Simulation summary

When Li(Ru) in B20 ruthenium monosilicide (1/16 substitution) is calculated with r2SCAN, the substitution energy is 0.6 eV.
When the (11-20) surface of RbCaCO3F [P-6m2] (12.8 Å film) is calculated with GAM, the ionization energy is 5.4 eV.
When Sn(Nb) (3-fold site) in trigonal Nb2CuCS2 [P3m1] (1/8 substitution) is calculated with r2SCAN, the density of states within about 0.4 eV of the Fermi level is 0.238 states/eV per atom.
When cubic SrMgRh4 [F-43m] is calculated with HSE06, the formation energy is -0.3 eV per atom.
When monoclinic Al4Se3S2 [C2/m] is calculated with r2SCAN, the mean distance from Al to its 6 nearest neighbours is 2.583 Å.
We ran HSE06+D3 on monoclinic SbGaTe3 [P2_1/m] and found that its calculated band gap is 0.6 eV.
When orthorhombic bismuth metasilicate [Cmc2_1] is calculated with M06-HF, the median energy of the optical transitions is 15.32 eV.
We ran HSE06 on In(Ga) (next to 3 As and 1 P) in tetragonal ordered GaP0.125As0.875 [I-42m] (1/16 substitution) and found that its calculated widest gap near the Fermi level is 1.344 eV and its calculated gap between filled and empty levels is 1.344 eV.